r2SCAN on r2SCAN+rVV10 geometries run on silanol-terminated SiO2 (α-cristobalite, (101) face) with 4.9 single ≡Si–OH sites per nm², surface O atom (bonded to H, and to P of the adsorbate; accepting an H bond from O, donating an H bond to O; 1.4 Å above the adsorbate-free surface's top heavy atom) beside reacted PF5 (split into F4HOP (with OH from the slab, with no bond to the surface) and F (on Si)), at a coverage of 0.61/nm² (remark: other products may be lower) finished: Bader charge of O (ground state) = -1.41 e, Bader charge of O (with the core hole, counting its charge) = -0.85 e